First-principles data

Formula  System  Theory  Remark  IR band intensity per simulation cell (electric field along the surface normal) [km/mol]
a-SiO2 (4.1 OH/nm²)  band of the antisymmetric C-H stretch of CH3 bonded to Si (4 modes per cell) at the reacting site after the step O-H* + SiMe3(NMe2) → O-SiMe2(NMe2)* + CH4, 1.5 nm² per periodic cell  rev-vdW-DF2  not checked against measurements; one small patch, and a learned potential made the glass; the product may have lower forms  3.9
otherwise H-covered Si(110)  band of the Si-H stretch of SiH2 bonded to Ge and Si (2 modes per cell) at the reacting site after the step Si2H6(g) → Si2H5* + H* (at two bonded surface atoms (bare Ge and bare Ge)), 1.3 nm² cell  rev-vdW-DF2  not checked against measurements; the product may have lower forms  9.0